Computed values

tetragonal BaAg2GeAs in I4mm / r²SCAN / colour CIELAB (L*): 70 / colour CIELAB (a*): -1 / colour CIELAB (b*): 0.00 / colour CIELAB (C*): 1
trigonal Pd4Cu7Au in P-3m1 / r²SCAN / absorption of a small sphere in water (400 to 700 nm): 22 μm²/μm³ / absorption of a small sphere in water (700 to 1350 nm): 4.8 μm²/μm³
tetragonal Ca2Pd4Sb3As in P-4m2 / HSE / computed band gap with spin-orbit coupling: 0.00 eV
orthorhombic BaNi5Sb2 in Immm / r²SCAN / plasma frequency: 2.98 eV / rms Fermi velocity: 2.64 ×10⁵ m/s / resistivity times mean free path: 15.9 ×10⁻¹⁶ Ω m² / lowest plasma frequency: 2.30 eV / highest plasma frequency: 3.79 eV / resistivity times mean free path along best axis: 9.66 ×10⁻¹⁶ Ω m²
monoclinic MgIr3P2 in C2/m, 193Ir Mössbauer parameters / r²SCAN / mean isomer shift against Ir metal: -0.44 mm/s
BaNiNpO6 in C2 / r2SCAN+U / electron density of states mass: 16 m_e / effective density of conduction states at 300 K: 1.6e+21 per cm³ / distance to the next conduction band of its spin: 0.03 eV / hole mass: 8.9 m_e / hole density of states mass: 10 m_e / effective density of valence states at 300 K: 8.1e+20 per cm³
monoclinic Ca2RhGe2 in C2/m / r²SCAN / absorption of a small sphere in water (400 to 700 nm): 17 μm²/μm³ / absorption of a small sphere in water (700 to 1350 nm): 7.4 μm²/μm³
triclinic AgNi(O2)2 in P-1 / r2SCAN+U / mean Bader charge (Ag): 0.95 e / mean Bader charge (Ni): 1.35 e / mean Bader charge (O): -0.57 e
cubic YMgIrPd in F-43m / r²SCAN / states at Fermi level with spin-orbit coupling: 0.24 per eV per atom
hexagonal Ti5ZnBi3 in P6_3/mcm / r²SCAN / electrons per atom (filled shells, Ti 3d): 3.1 / band centre from the Fermi level (filled shells, Ti 3d): -1.56 eV / electrons per atom (filled shells, Zn 3d): 9.9 / band centre from the Fermi level (filled shells, Zn 3d): -7.51 eV / electrons per atom (filled shells, Bi 6s): 1.6 / band centre from the Fermi level (filled shells, Bi 6s): -12.05 eV
cubic Sc2NiIr in Fm-3m / r²SCAN / wavelength (dip in reflectance): 520 nm / reflectance (dip in reflectance): 30 %
tetragonal La2Au3 in I4/mmm / r²SCAN / volume: 25.2 Å³ per atom